Computed values

## tetragonal Cs1 Ni2 Se2 (space group I4/mmm)
DFT-PBE results
orientation-averaged ρλ product: 15.66 10⁻¹⁶ Ω m²
in-plane ρλ product: 11.12 10⁻¹⁶ Ω m²
c-axis resistivity–mean free path product: 85.32 10⁻¹⁶ Ω m²

## tetragonal Al1 Cu1 Ti1 (space group I4mm)
DFT-PBEsol results
orientation-averaged ρλ product: 12.49 10⁻¹⁶ Ω m²
in-plane ρλ product: 13.49 10⁻¹⁶ Ω m²
c-axis resistivity–mean free path product: 10.87 10⁻¹⁶ Ω m²
Poisson's ratio νH in the Hill approximation: 0.281
isotropic aggregate VP: 6.410 km s⁻¹
transverse sound velocity vt of the polycrystalline aggregate: 3.535 km s⁻¹

## NaPb3 (space group Pm-3m)
DFT-PBEsol results
orientation-averaged ρλ product: 9.567 10⁻¹⁶ Ω m²
Poisson's ratio νH in the Hill approximation: 0.345
isotropic aggregate VP: 2.454 km s⁻¹
transverse sound velocity vt of the polycrystalline aggregate: 1.193 km s⁻¹
Debye temperature (elastic): 130.6 K

## tetragonal C2 Hf1 Nb1 (space group P4/mmm), on the lattice of TaNbC2
DFT-PBE results
orientation-averaged ρλ product: 9.710 10⁻¹⁶ Ω m²
in-plane ρλ product: 10.26 10⁻¹⁶ Ω m²
c-axis resistivity–mean free path product: 8.773 10⁻¹⁶ Ω m²
Poisson's ratio νH in the Hill approximation: 0.223
isotropic aggregate VP: 7.713 km s⁻¹
transverse sound velocity vt of the polycrystalline aggregate: 4.607 km s⁻¹